Relaxed structures from a DFT study of H on Te's site in Mg3CdTe4 (P-43m)

They can include metastable forms and reference structures, such as a clean host or a free molecule. Learned potentials proposed many of the starting structures, and made any amorphous part.

A periodic cell (Cd6HMg18Te23, charge +1), relaxed in r2SCAN+rVV10 with forces of up to 0.10 eV/Å left:
48
Lattice="6.4584 -6.4584 6.4584 6.4584 -6.4584 -6.4584 6.4584 12.9167 0" pbc="T T T"
H 9.127 -4.826 -4.81
Te 11.321 -1.69 -4.796
Te 8.035 1.587 -4.796
Te 11.201 4.814 -4.766
Mg 9.744 -6.125 -3.544
Mg 9.745 0.018 -3.276
Mg 9.572 6.522 -3.265
Mg 6.438 3.21 -3.18
Mg 12.943 3.281 -3.198
Mg 6.045 -2.804 -2.854
Te 8.158 -7.853 -1.854
Te 11.196 -11.181 -1.695
Te 11.341 -4.845 -1.66
Te 8.203 -1.666 -1.649
Te 14.611 -1.621 -1.618
Te 4.829 1.575 -1.579
Te 11.29 1.659 -1.645
Te 8.114 4.8 -1.627
Te 11.196 8.079 -1.605
Cd 12.976 -6.523 -0.063
Mg 16.013 3.352 -0.101
Cd 6.489 -6.463 -0.042
Mg 9.767 -3.289 0.018
Mg 16.088 -3.293 0.042
Cd 6.545 -0.036 0.001
Cd 12.894 -0.028 -0.034
Mg 9.693 3.195 0.04
Cd 6.418 6.408 -0.046
Mg 9.64 9.685 0.084
Mg 3.291 2.894 0.343
Te 11.184 -8.025 1.571
Te 8.044 -4.775 1.609
Te 4.831 -1.606 1.631
Te 14.505 1.693 1.551
Te 11.293 4.859 1.611
Te 7.997 8.092 1.619
Te 11.3 -1.655 1.653
Te 8.145 1.555 1.697
Mg 9.63 -6.367 3.21
Mg 12.866 3.2 3.202
Mg 9.641 6.488 3.16
Mg 6.493 -3.158 3.254
Mg 9.673 -0.139 3.337
Mg 6.542 3.228 3.254
Te 11.244 1.621 4.831
Te 14.56 4.804 4.794
Te 8.206 -1.872 5.036
Cd 12.444 6.083 6.028

A periodic cell (Cd6HMg18Te23, charge -1), relaxed in r2SCAN+rVV10 with forces of up to 0.22 eV/Å left:
48
Lattice="6.4584 -6.4584 6.4584 6.4584 -6.4584 -6.4584 6.4584 12.9167 0" pbc="T T T"
Cd 6.516 -5.63 -5.624
Te 11.213 4.901 -4.876
H 9.645 -4.882 -4.849
Te 8.08 1.574 -4.85
Mg 9.773 -6.178 -3.598
Mg 6.335 -3.602 -3.607
Mg 12.817 3.326 -3.277
Mg 9.597 6.463 -3.265
Mg 9.663 -0.075 -3.236
Te 8.077 -7.834 -1.893
Te 8.036 -1.914 -1.882
Te 4.86 1.54 -1.672
Te 11.243 1.631 -1.655
Te 11.333 -4.898 -1.643
Te 14.53 -1.615 -1.637
Te 17.682 1.633 -1.558
Te 8.042 4.798 -1.623
Te 11.135 8.14 -1.646
Te 1.42 -1.342 -1.367
Mg 9.559 -9.55 -0.187
Cd 6.51 -0.203 -0.155
Mg 9.666 -3.305 -0.065
Cd 12.854 6.517 -0.084
Cd 12.91 -6.604 0.014
Mg 16.132 -3.218 0.008
Cd 12.902 0.045 0.028
Mg 9.654 3.192 0.038
Cd 6.429 6.483 -0.001
Mg 9.559 9.804 -0.042
Mg 3.345 2.855 0.277
Te 11.144 -8.116 1.619
Te 8.055 -4.839 1.627
Te 4.864 -1.685 1.611
Te 11.244 -1.672 1.599
Te 8.076 1.478 1.616
Te 14.486 1.775 1.629
Te 4.855 4.788 1.641
Te 11.259 4.859 1.616
Te 8.036 8.137 1.64
Mg 12.903 -3.267 3.196
Mg 6.495 3.179 3.225
Mg 9.678 6.521 3.237
Mg 9.571 -6.525 3.296
Mg 6.418 -3.293 3.306
Mg 9.648 -0.135 3.319
Mg 12.928 3.399 3.355
Te 11.247 1.636 4.794
Te 8.179 -1.888 5.015

A periodic cell (Cd6HMg18Te23, atomic moments summing to 0.3 μB), relaxed in r2SCAN+rVV10 with forces of up to 0.11 eV/Å left:
48
Lattice="6.4584 -6.4584 6.4584 6.4584 -6.4584 -6.4584 6.4584 12.9167 0" pbc="T T T"
Cd 6.355 -6.094 -6.146
H 9.305 -4.838 -4.801
Te 11.309 -1.684 -4.797
Te 8.07 1.603 -4.819
Te 11.201 4.868 -4.798
Mg 9.795 -6.18 -3.553
Mg 6.264 -3.39 -3.423
Mg 9.681 -0.046 -3.244
Mg 12.877 3.294 -3.238
Mg 9.564 6.486 -3.25
Te 8.106 -7.841 -1.886
Te 8.07 -1.864 -1.834
Te 11.251 1.642 -1.653
Te 11.203 -11.199 -1.637
Te 11.352 -4.874 -1.645
Te 14.547 -1.602 -1.615
Te 4.849 1.554 -1.624
Te 8.047 4.802 -1.621
Te 11.174 8.102 -1.64
Te 1.489 -1.43 -1.442
Mg 9.546 -9.538 -0.155
Cd 6.442 -6.435 -0.06
Cd 6.531 -0.164 -0.118
Cd 12.971 -6.556 -0.016
Mg 9.699 -3.297 -0.045
Mg 16.119 -3.226 0.013
Cd 12.889 0.046 0.026
Mg 9.649 3.19 0.03
Cd 6.418 6.457 0
Mg 9.608 9.761 -0.003
Mg 3.328 2.871 0.307
Te 11.179 -8.082 1.581
Te 8.075 -4.835 1.624
Te 4.867 -1.663 1.617
Te 11.248 -1.658 1.612
Te 8.091 1.497 1.634
Te 14.497 1.773 1.618
Te 11.265 4.85 1.603
Te 8.043 8.12 1.633
Mg 12.878 -3.25 3.226
Mg 6.523 3.2 3.237
Mg 9.668 6.486 3.213
Mg 9.619 -6.484 3.279
Mg 6.486 -3.231 3.275
Mg 9.655 -0.125 3.325
Mg 12.889 3.344 3.317
Te 11.243 1.635 4.817
Te 8.207 -1.881 5.029

A periodic cell (Cd6HMg18Te23, charge -3), relaxed in r2SCAN+rVV10 with forces of up to 0.12 eV/Å left:
48
Lattice="6.4584 -6.4584 6.4584 6.4584 -6.4584 -6.4584 6.4584 12.9167 0" pbc="T T T"
Cd 6.669 -5.695 -5.436
Te 11.302 4.765 -4.864
H 8.02 -2.706 -4.815
Te 8.084 1.514 -4.817
Mg 9.594 -6.055 -3.868
Mg 6.663 -3.343 -3.782
Mg 12.924 3.214 -3.254
Mg 9.771 6.421 -3.266
Mg 9.684 -0.173 -3.24
Mg 6.438 3.083 -3.166
Te 8.167 -7.97 -1.87
Te 4.915 -4.764 -1.767
Te 11.285 -4.951 -1.687
Te 8.067 -1.79 -1.652
Te 14.594 -1.687 -1.635
Te 17.785 1.546 -1.554
Te 11.296 1.553 -1.643
Te 8.122 4.776 -1.65
Te 4.731 1.661 -1.498
Te 1.514 -1.507 -1.41
Mg 9.668 -9.641 -0.16
Cd 6.503 -6.464 -0.137
Mg 3.28 -3.207 -0.097
Cd 6.423 -0.099 -0.072
Cd 12.896 -6.622 -0.044
Mg 9.717 -3.345 -0.031
Mg 16.168 -3.318 0.042
Cd 12.955 -0.042 0.034
Mg 9.708 3.161 0.019
Cd 6.474 6.435 0.017
Mg 2.854 2.8 0.768
Te 11.119 -8.073 1.635
Te 8.086 -4.887 1.644
Te 4.861 -1.705 1.646
Te 11.314 -1.727 1.639
Te 8.111 1.526 1.64
Te 14.578 1.659 1.625
Te 4.879 4.752 1.609
Te 11.342 4.801 1.593
Te 8.164 8.067 1.611
Mg 6.45 3.159 3.239
Mg 9.77 6.466 3.244
Mg 6.439 -3.299 3.284
Mg 9.649 -0.165 3.286
Mg 13.012 3.304 3.317
Mg 9.631 -6.493 3.371
Te 11.292 1.582 4.768
Te 8.173 -1.858 4.937

A periodic cell (Cd6HMg18Te23, charge -2, atomic moments summing to 0.3 μB), relaxed in r2SCAN+rVV10:
48
Lattice="6.4584 -6.4584 6.4584 6.4584 -6.4584 -6.4584 6.4584 12.9167 0" pbc="T T T"
Cd 6.93 -5.89 -5.589
Te 11.335 4.817 -4.875
H 8.057 -2.784 -4.794
Te 8.046 1.533 -4.817
Mg 9.5 -6.207 -3.743
Mg 6.706 -3.349 -3.748
Mg 12.917 3.208 -3.276
Mg 9.746 6.415 -3.271
Mg 9.664 -0.146 -3.237
Mg 6.406 3.1 -3.144
Te 8.146 -8.007 -1.824
Te 4.946 -4.774 -1.816
Te 11.209 -4.925 -1.743
Te 11.293 1.563 -1.656
Te 8.12 4.769 -1.65
Te 8.041 -1.765 -1.648
Te 14.593 -1.681 -1.625
Te 11.397 -11.377 -1.476
Te 4.681 1.655 -1.464
Te 1.528 -1.526 -1.431
Mg 9.682 -9.659 -0.126
Cd 12.858 -6.572 -0.074
Cd 6.484 -6.456 -0.116
Mg 3.283 -3.243 -0.126
Mg 9.691 -3.315 -0.026
Cd 6.418 -0.086 -0.042
Cd 12.949 -0.032 0.026
Mg 9.717 3.168 0.019
Cd 6.493 6.413 0.025
Mg 16.165 -3.288 0.065
Mg 2.861 2.944 0.578
Te 11.173 -8.089 1.635
Te 8.076 -4.874 1.649
Te 4.811 -1.702 1.636
Te 11.309 -1.721 1.636
Te 8.114 1.535 1.641
Te 14.561 1.667 1.636
Te 4.867 4.753 1.625
Te 11.33 4.82 1.609
Te 8.182 8.056 1.62
Mg 6.468 3.168 3.242
Mg 9.63 -6.505 3.347
Mg 6.414 -3.291 3.284
Mg 9.68 -0.13 3.28
Mg 12.974 3.292 3.317
Mg 9.794 6.476 3.297
Te 11.292 1.585 4.819
Te 8.14 -1.801 4.906

A periodic cell (Cd6HMg18Te23, atomic moments summing to 0.4 μB), relaxed in r2SCAN+rVV10 with forces of up to 0.11 eV/Å left:
48
Lattice="6.4584 -6.4584 6.4584 6.4584 -6.4584 -6.4584 6.4584 12.9167 0" pbc="T T T"
Cd 6.495 -6.146 -6.184
H 9.283 -4.787 -4.773
Te 11.296 -1.689 -4.822
Te 8.062 1.609 -4.83
Te 11.248 4.858 -4.836
Mg 9.739 -6.169 -3.564
Mg 9.707 -0.014 -3.274
Mg 9.601 6.452 -3.287
Mg 6.173 -3.141 -3.171
Mg 6.426 3.202 -3.217
Mg 12.884 3.284 -3.244
Te 8.128 -7.876 -1.872
Te 11.326 -4.868 -1.663
Te 8.12 -1.763 -1.749
Te 11.272 1.633 -1.652
Te 14.568 -1.624 -1.632
Te 4.82 1.567 -1.617
Te 17.7 1.67 -1.627
Te 8.074 4.795 -1.631
Te 11.183 8.057 -1.621
Te 1.525 -1.509 -1.511
Mg 16.03 3.32 -0.161
Cd 6.513 -0.092 -0.067
Cd 6.483 -6.468 -0.048
Cd 12.967 -6.532 -0.047
Mg 9.716 -3.303 -0.016
Mg 16.139 -3.235 0.012
Cd 12.907 0.004 0.001
Mg 9.672 3.189 0.021
Cd 6.432 6.443 -0.013
Mg 9.609 9.726 -0.001
Mg 3.269 2.872 0.306
Te 11.174 -8.063 1.556
Te 8.059 -4.814 1.63
Te 11.266 -1.663 1.622
Te 4.833 -1.64 1.607
Te 14.513 1.725 1.598
Te 11.284 4.835 1.601
Te 8.048 8.095 1.639
Te 8.106 1.526 1.653
Mg 6.505 3.212 3.231
Mg 9.693 6.478 3.212
Mg 9.609 -6.472 3.259
Mg 6.439 -3.217 3.27
Mg 9.659 -0.131 3.323
Mg 12.9 3.29 3.281
Te 11.251 1.617 4.813
Te 8.184 -1.873 5.007

A periodic cell (Cd6HMg18Te23, atomic moments summing to 0.4 μB), relaxed in r2SCAN+rVV10 with forces of up to 0.11 eV/Å left:
48
Lattice="6.4584 -6.4584 6.4584 6.4584 -6.4584 -6.4584 6.4584 12.9167 0" pbc="T T T"
Cd 6.509 -6.151 -6.168
H 9.312 -4.791 -4.787
Te 11.29 -1.685 -4.824
Te 8.06 1.607 -4.835
Te 11.231 4.845 -4.844
Mg 9.71 -6.151 -3.588
Mg 9.705 -0.009 -3.28
Mg 9.599 6.451 -3.294
Mg 12.872 3.288 -3.244
Mg 6.129 -3.084 -3.113
Te 8.122 -7.872 -1.874
Te 11.314 -4.874 -1.673
Te 8.12 -1.751 -1.744
Te 14.559 -1.629 -1.636
Te 4.816 1.566 -1.614
Te 11.269 1.632 -1.649
Te 17.694 1.654 -1.631
Te 8.07 4.798 -1.633
Te 11.176 8.052 -1.614
Mg 16.032 3.317 -0.166
Cd 12.963 -6.525 -0.055
Cd 6.515 -0.081 -0.053
Cd 6.478 -6.476 -0.042
Mg 9.715 -3.305 -0.02
Mg 16.133 -3.241 0.001
Cd 12.904 0.001 -0.002
Mg 9.667 3.191 0.018
Cd 6.43 6.442 -0.01
Mg 9.597 9.718 0.007
Mg 3.258 2.866 0.316
Te 11.17 -8.054 1.553
Te 8.043 -4.802 1.626
Te 11.262 -1.662 1.623
Te 4.82 -1.629 1.603
Te 14.511 1.719 1.589
Te 11.276 4.831 1.607
Te 8.035 8.093 1.645
Te 8.107 1.537 1.662
Mg 12.882 -3.257 3.241
Mg 6.493 3.215 3.232
Mg 9.684 6.475 3.213
Mg 9.595 -6.459 3.25
Mg 6.423 -3.212 3.273
Mg 9.656 -0.132 3.323
Mg 12.896 3.277 3.272
Te 11.252 1.609 4.811
Te 7.986 -7.986 4.928
Te 8.176 -1.872 5.009

A periodic cell (Cd6HMg18Te23, charge -2, atomic moments summing to 0.3 μB), relaxed in r2SCAN+rVV10 with forces of up to 0.11 eV/Å left:
48
Lattice="6.4584 -6.4584 6.4584 6.4584 -6.4584 -6.4584 6.4584 12.9167 0" pbc="T T T"
Cd 6.957 -5.927 -5.589
Te 11.257 4.871 -4.896
Te 11.214 -1.621 -4.847
Mg 6.691 -3.415 -3.791
Mg 9.594 -6.244 -3.702
Mg 12.802 -3.261 -3.257
Mg 12.868 3.288 -3.301
Mg 9.665 6.447 -3.281
Mg 9.63 -0.02 -3.232
Te 8.116 -7.96 -1.83
Te 4.884 -4.759 -1.835
Te 8.008 -1.74 -1.755
Te 11.188 -4.893 -1.666
Te 14.496 -1.644 -1.673
Te 11.247 1.655 -1.651
Te 8.038 4.82 -1.65
Te 17.814 1.544 -1.461
Te 4.649 1.669 -1.534
Te 7.952 11.402 -1.489
Mg 9.643 -9.635 -0.141
Cd 6.432 -6.417 -0.127
Mg 3.228 -3.219 -0.147
Cd 6.365 -0.08 -0.101
Cd 12.837 -6.53 -0.038
Mg 9.62 -3.256 -0.041
Mg 16.089 -3.215 0.025
Cd 12.884 0.008 0.002
Mg 9.632 3.222 0.026
Cd 6.412 6.468 0.015
Mg 2.88 2.873 0.586
Te 11.175 -8.106 1.625
Te 8.039 -4.846 1.633
Te 14.451 -4.836 1.636
Te 4.827 -1.741 1.612
Te 11.211 -1.64 1.625
Te 8.021 1.567 1.62
Te 14.5 1.701 1.609
Te 11.259 4.876 1.595
Te 8.11 8.107 1.608
H 3.563 1.588 1.688
Mg 9.604 -6.503 3.296
Mg 6.405 -3.29 3.324
Mg 12.786 -3.279 3.281
Mg 9.584 -0.076 3.296
Mg 12.911 3.328 3.278
Mg 9.725 6.525 3.293
Te 11.224 1.641 4.801
Te 8.114 -1.788 4.971

A periodic cell (Cd12HMg36Te47, charge +1), relaxed in r2SCAN+rVV10:
96
Lattice="6.4584 12.9167 6.4584 6.4584 6.4584 -12.9167 -6.4584 12.9167 -6.4584" pbc="T T T"
Mg 3.222 12.938 -16.134
Mg 0.042 16.194 -16.123
Te 1.696 17.966 -14.745
Te 4.804 14.567 -14.534
Te 4.822 27.489 -14.545
Mg 3.177 16.268 -13.022
Cd -0.033 12.956 -12.915
Cd 0.046 19.357 -12.905
Mg 3.265 22.567 -12.899
Cd 6.462 25.849 -12.908
Te 4.766 11.346 -11.351
Te 1.601 14.647 -11.339
Te 4.801 17.744 -11.309
Te -1.639 17.758 -11.277
Te 1.638 21.015 -11.273
Te 8.052 21.029 -11.318
Te 4.812 24.217 -11.29
Te 8.085 27.493 -11.266
Mg -0.02 9.724 -9.672
Mg -3.216 12.96 -9.703
Mg 3.164 12.999 -9.731
Mg 6.438 16.145 -9.719
Mg -0.038 16.155 -9.656
Mg 3.221 19.361 -9.686
Mg 9.623 19.383 -9.747
Mg -0.006 22.59 -9.671
Mg 6.436 22.612 -9.697
Mg 3.233 25.839 -9.675
Mg 6.029 10.089 -9.311
Te 1.683 11.274 -8.103
Te 8.14 11.277 -8.1
Te 4.831 14.533 -8.114
Te 1.642 17.718 -8.087
Te 8.078 17.742 -8.113
Te 4.807 21.015 -8.108
Te 11.204 21.084 -8.14
Te 1.629 24.205 -8.09
Te 8.05 24.232 -8.102
Te 4.82 27.521 -8.113
Te 4.765 8.052 -8.044
Te -1.645 14.532 -8.039
Cd 12.482 19.016 -6.856
Mg 3.227 3.251 -6.452
Cd 0.058 12.9 -6.465
Cd 6.462 12.918 -6.452
Mg 3.248 16.132 -6.458
Mg 9.627 16.119 -6.467
Cd 0 19.339 -6.457
Cd 6.423 19.364 -6.485
Mg 3.221 22.605 -6.463
Cd -0.012 6.482 -6.429
Mg -3.212 9.689 -6.416
Mg 3.167 9.654 -6.371
Mg 9.583 22.625 -6.449
Mg -3.197 15.824 -6.113
Te -1.636 11.331 -4.83
Te 4.833 11.262 -4.832
H -3.804 14.537 -4.832
Te 1.66 14.547 -4.814
Te 8.075 14.542 -4.807
Te -1.615 17.699 -4.787
Te 4.822 17.74 -4.822
Te 11.213 17.731 -4.783
Te 1.641 20.988 -4.83
Te 8.028 21.022 -4.832
Te 4.808 24.218 -4.826
Te 1.624 8.033 -4.718
Mg -3.205 13.251 -3.546
Mg -3.192 19.395 -3.26
Mg 0.003 22.577 -3.266
Mg 0.058 3.272 -3.205
Mg -0.03 9.706 -3.21
Mg 3.251 12.909 -3.224
Mg 6.441 16.149 -3.219
Mg 0.075 16.17 -3.188
Mg 3.252 19.386 -3.22
Mg 9.588 19.408 -3.228
Mg 3.21 6.349 -3.108
Te -1.626 14.574 -1.675
Te 4.821 8.066 -1.619
Te 1.647 11.275 -1.641
Te 4.819 14.557 -1.624
Te 1.678 17.778 -1.597
Te 8.064 17.752 -1.616
Te 4.825 21.038 -1.618
Te 1.661 24.194 -1.647
Te 1.719 4.624 -1.416
Cd 0.058 6.476 -0.056
Mg 3.241 9.685 -0.001
Cd -0.014 12.896 -0.032
Cd 6.459 12.926 0
Mg 3.252 16.158 0.026
Te 1.643 8.096 1.633
Te 4.825 11.293 1.644
Te 8.089 14.571 1.637
Te 4.836 17.751 1.681

A periodic cell (Cd12HMg36Te47, charge -1), relaxed in r2SCAN+rVV10:
96
Lattice="6.4584 12.9167 6.4584 6.4584 6.4584 -12.9167 -6.4584 12.9167 -6.4584" pbc="T T T"
Mg -0.053 16.279 -16.198
Mg 3.227 25.787 -16.14
Te 1.699 17.96 -14.772
Te 4.798 27.49 -14.566
Te 4.829 14.547 -14.541
Mg 3.185 16.265 -13.06
Cd -0.007 19.389 -12.995
Mg 3.199 22.589 -12.989
Cd -0.065 12.986 -12.912
Cd 6.445 25.893 -12.903
Cd 6.553 7.34 -12.071
Te 4.756 11.287 -11.31
Te 1.635 14.639 -11.349
Te 4.801 17.74 -11.316
Te -1.63 17.757 -11.305
Te 1.625 21.002 -11.307
Te 8.09 21.026 -11.269
Te 4.769 24.211 -11.338
Te 8.07 27.537 -11.274
Mg 6.382 9.363 -10.042
Mg -0.028 9.727 -9.685
Mg 3.196 12.955 -9.738
Mg 6.444 16.135 -9.718
Mg 0.002 16.178 -9.689
Mg 3.223 19.381 -9.699
Mg -0.001 22.584 -9.686
Mg 6.41 22.63 -9.722
Mg 3.204 25.858 -9.716
Mg 9.65 25.872 -9.694
Mg 9.703 19.411 -9.639
Te 8.019 11.066 -8.322
Te 4.754 8.091 -8.117
Te 1.655 11.287 -8.103
Te -1.607 14.544 -8.109
Te 4.822 14.531 -8.115
Te 8.052 17.747 -8.114
Te 1.645 17.759 -8.067
Te 4.785 21.042 -8.095
Te 1.617 24.218 -8.095
Te 8.006 24.255 -8.115
Te 4.793 27.535 -8.137
Te 11.28 20.985 -8.016
Cd 6.487 12.77 -6.608
Cd 0.018 12.913 -6.468
Mg 3.251 16.137 -6.453
Cd 6.457 19.415 -6.467
Mg 9.636 22.635 -6.54
Cd -0.044 6.488 -6.436
Mg 3.201 9.66 -6.433
Mg 9.68 16.187 -6.449
Cd 0.037 19.416 -6.398
Mg 3.207 22.635 -6.433
Mg -3.125 15.809 -6.141
Te 8.043 14.495 -4.918
Te 11.264 17.838 -4.896
Te 1.66 8.022 -4.755
Te -1.592 11.264 -4.842
Te 4.837 11.262 -4.843
H -3.233 14.529 -4.835
Te 1.653 14.547 -4.812
Te -1.583 17.735 -4.795
Te 4.814 17.767 -4.826
Te 8.068 21.055 -4.82
Te 4.78 24.255 -4.797
Te 1.61 21.102 -4.734
Mg -3.124 13.211 -3.565
Mg 6.451 16.117 -3.277
Mg 0.016 9.673 -3.216
Mg 3.257 12.909 -3.228
Mg 0.058 16.171 -3.182
Mg 9.636 19.336 -3.247
Mg 3.236 19.421 -3.215
Mg -0.019 3.204 -3.118
Mg 3.21 6.328 -3.114
Mg 3.141 25.807 -3.127
Mg 0.051 22.777 -3.046
Te 4.827 8.065 -1.62
Te 1.669 11.265 -1.624
Te -1.593 14.551 -1.638
Te 4.822 14.561 -1.627
Te 8.02 17.74 -1.634
Te 1.669 17.788 -1.588
Te 4.794 21.076 -1.603
Te 1.73 4.614 -1.42
Te 1.476 24.491 -1.357
Cd 0.015 6.396 -0.007
Mg 3.265 9.678 0.041
Cd 0.028 12.908 0.003
Cd 6.461 12.941 0.036
Mg 3.251 16.166 0.038
Mg 9.647 16.165 -0.001
Mg 3.143 22.726 -0.04
Te 1.639 8.068 1.632
Te 4.838 11.3 1.674
Te 8.086 14.577 1.672
Te 4.833 17.749 1.703

A periodic cell (Cd12HMg36Te47, atomic moments summing to 0.3 μB), relaxed in r2SCAN+rVV10:
96
Lattice="6.4584 12.9167 6.4584 6.4584 6.4584 -12.9167 -6.4584 12.9167 -6.4584" pbc="T T T"
Mg 0.014 16.205 -16.154
Te 1.734 17.925 -14.766
Mg 3.218 16.231 -13.043
Cd 0.05 19.321 -12.957
Mg 3.218 22.573 -12.976
Cd -0.06 12.967 -12.895
Cd 6.454 25.853 -12.906
Cd 6.39 6.849 -12.526
Te 4.783 11.274 -11.376
Te 1.645 14.617 -11.342
Te -1.625 17.729 -11.301
Te 4.816 17.728 -11.317
Te 1.64 20.987 -11.308
Te 8.086 21.011 -11.273
Te 4.781 24.194 -11.329
Te 8.093 27.488 -11.276
Mg 6.275 9.527 -9.854
Mg 3.217 12.927 -9.751
Mg 6.455 16.12 -9.728
Mg 0.001 16.152 -9.679
Mg 3.228 19.356 -9.7
Mg 9.685 19.362 -9.684
Mg 0.007 22.57 -9.694
Mg 6.41 22.605 -9.714
Mg 3.219 25.84 -9.71
Mg 9.666 25.826 -9.687
Te 8.036 11.094 -8.285
Te 4.784 7.997 -8.113
Te 1.685 11.247 -8.129
Te -1.61 14.518 -8.089
Te 4.83 14.513 -8.132
Te 1.643 17.737 -8.078
Te 8.067 17.727 -8.116
Te 4.787 21.015 -8.096
Te 11.245 21.031 -8.089
Te 1.627 24.201 -8.105
Te 8.002 24.239 -8.109
Te 4.809 27.508 -8.126
Cd 6.475 12.797 -6.574
Mg 3.224 9.627 -6.451
Cd 0.056 12.88 -6.496
Mg 3.248 16.112 -6.473
Mg 9.666 16.133 -6.484
Cd 6.437 19.37 -6.482
Mg 9.597 22.613 -6.526
Cd -0.033 6.479 -6.439
Cd 0.035 19.393 -6.418
Mg 3.205 22.611 -6.444
Mg -3.119 15.811 -6.141
Te 4.839 11.236 -4.856
Te -1.594 11.273 -4.854
Te 8.058 14.488 -4.899
Te 1.67 8.011 -4.768
H -3.578 14.53 -4.807
Te 1.661 14.522 -4.827
Te -1.57 17.705 -4.796
Te 4.81 17.735 -4.835
Te 11.239 17.73 -4.823
Te 8.067 21.005 -4.839
Te 4.787 24.22 -4.8
Te 1.619 21.065 -4.747
Mg -3.124 13.2 -3.555
Mg 6.441 16.097 -3.274
Mg 0.034 3.226 -3.16
Mg 0.022 9.67 -3.236
Mg 3.257 12.881 -3.243
Mg 0.09 16.155 -3.187
Mg -3.219 19.318 -3.248
Mg 9.601 19.309 -3.241
Mg 3.245 19.39 -3.222
Mg 6.444 22.608 -3.242
Mg 3.173 25.807 -3.161
Mg 3.228 6.326 -3.123
Mg 0.027 22.705 -3.097
Te -1.591 14.55 -1.661
Te -1.652 20.994 -1.651
Te -1.62 8.073 -1.648
Te 4.835 8.056 -1.629
Te 1.665 11.252 -1.635
Te 4.818 14.534 -1.635
Te 8.015 17.709 -1.627
Te 1.687 17.767 -1.585
Te 4.805 21.051 -1.617
Te 1.75 4.605 -1.429
Te 1.518 24.406 -1.414
Cd 0.057 6.423 -0.051
Mg 3.27 9.67 0.019
Cd 0.026 12.897 -0.014
Cd 6.469 12.925 0.012
Mg 3.262 16.138 0.037
Mg 9.663 16.146 -0.007
Mg 3.179 22.665 -0.014
Te 1.654 8.062 1.622
Te 4.849 11.278 1.656
Te 8.1 14.553 1.658
Te 4.85 17.731 1.688

A periodic cell (Cd6HMg18Te23, charge +1), relaxed in r2SCAN+rVV10:
48
Lattice="6.4584 -6.4584 6.4584 6.4584 -6.4584 -6.4584 6.4584 12.9167 0" pbc="T T T"
Cd 6.394 -6.101 -6.114
H 7.075 -4.845 -4.848
Te 11.33 -1.618 -4.759
Te 8.156 1.643 -4.825
Te 11.265 4.874 -4.793
Mg 6.391 -3.531 -3.515
Mg 12.874 3.192 -3.278
Mg 9.643 -0.035 -3.187
Mg 9.617 6.435 -3.191
Mg 10.105 -6.901 -2.83
Te 8.015 -1.848 -1.832
Te 4.885 1.548 -1.691
Te 11.234 8.101 -1.654
Te 11.268 -11.214 -1.59
Te 11.326 -4.789 -1.623
Te 14.53 -1.616 -1.61
Te 11.27 1.61 -1.638
Te 8.045 4.791 -1.605
Te 14.438 4.827 -1.63
Te 1.525 -1.398 -1.401
Mg 3.647 3.602 -0.38
Cd 6.557 -0.106 -0.1
Mg 9.643 -3.216 -0.028
Mg 16.176 -3.182 -0.013
Mg 9.715 3.239 -0.006
Mg 16.039 3.228 0.015
Cd 6.493 6.495 0.03
Cd 12.84 6.508 0.039
Mg 9.631 9.732 -0.041
Cd 12.931 -6.422 0.071
Cd 12.907 0.033 0.052
Te 11.257 -8.121 1.597
Te 8.142 -4.873 1.619
Te 4.909 -1.705 1.581
Te 11.256 -1.656 1.625
Te 8.112 1.58 1.558
Te 14.496 1.685 1.729
Te 11.277 4.825 1.674
Te 8.139 8.104 1.652
Mg 6.512 -3.316 3.211
Mg 12.938 -3.244 3.179
Mg 9.709 0.029 3.211
Mg 6.554 3.191 3.197
Mg 9.651 -6.543 3.258
Mg 9.706 6.462 3.282
Mg 12.936 3.352 3.374
Te 8.056 -1.602 4.803
Te 11.292 1.639 4.846

A periodic cell (Cd6HMg18Te23, charge +1), relaxed in r2SCAN+rVV10:
48
Lattice="6.4584 -6.4584 6.4584 6.4584 -6.4584 -6.4584 6.4584 12.9167 0" pbc="T T T"
Te 11.281 -1.652 -4.785
Te 7.982 1.605 -4.771
Te 11.236 4.785 -4.789
H 8.541 -4.413 -4.475
Mg 9.611 -6.153 -3.37
Mg 6.739 -3.3 -3.345
Mg 9.71 0.045 -3.231
Mg 12.99 3.23 -3.249
Mg 9.663 6.512 -3.232
Mg 6.384 3.217 -3.125
Te 8.142 -7.944 -1.767
Te 4.956 -4.785 -1.756
Te 11.282 -4.783 -1.653
Te 8.148 -1.645 -1.649
Te 14.586 -1.634 -1.63
Te 11.319 1.67 -1.649
Te 8.119 4.812 -1.632
Te 4.693 1.645 -1.484
Mg 9.655 -9.596 -0.035
Cd 6.463 -6.457 -0.026
Cd 12.873 -6.491 -0.033
Mg 3.32 -3.251 -0.032
Mg 9.716 -3.217 0.039
Cd 6.449 -0.034 -0.029
Cd 12.901 -0.025 -0.019
Mg 9.694 3.202 0.025
Cd 6.428 6.422 -0.042
Mg 16.059 -3.293 0.055
Mg 3.098 3.082 0.362
Te 8.094 8.098 1.547
Te 8.094 -4.826 1.633
Te 8.106 1.559 1.645
Te 14.556 1.652 1.57
Te 11.297 4.835 1.621
Te 11.36 -8.18 1.666
Te 11.29 -1.63 1.678
Te 4.744 -1.543 1.665
Mg 9.734 -6.449 3.209
Mg 6.477 -3.173 3.205
Mg 6.519 3.228 3.221
Mg 12.89 3.165 3.187
Mg 9.643 6.465 3.163
Mg 9.658 -0.076 3.314
Te 4.764 -4.756 4.753
Te 11.238 1.635 4.845
Te 14.598 4.762 4.76
Te 8.115 -1.773 4.981
Cd 12.469 6.025 5.993
